Simulation summary

Crystal, Case, Method, Remark, Result
N_O near the a-SiO₂/a-InGaZnO₄ interface, "z = 6.3 Å into amorphous InGaZnO₄, with z = 0 at interface 2", hybrid DFT (HSE06), one site in one model; a metastable level; the glass itself may hold the carrier; this method missed its lab check, thermodynamic transition level ε(+1/0) relative to the valence band maximum of amorphous InGaZnO₄ 2.39 eV; thermodynamic transition level ε(0/-1) relative to the valence band maximum of amorphous InGaZnO₄ 2.08 eV
N_O near the a-Al₂O₃/a-InGaZnO₄ interface, "mixed Al/Ga/In coordination (1/1/1), 0.6 Å inside a-InGaZnO₄ from interface 2", HISS, one site in one model; a metastable level in HSE06; includes a wider rearrangement of the stack; not converged with the cell's size; an unsure charge correction; the same calculation in HSE06 missed its lab check, thermodynamic transition level ε(+3/+2) relative to the valence band maximum of amorphous InGaZnO₄ 2.08 eV; thermodynamic transition level ε(+2/+1) relative to the valence band maximum of amorphous InGaZnO₄ 1.42 eV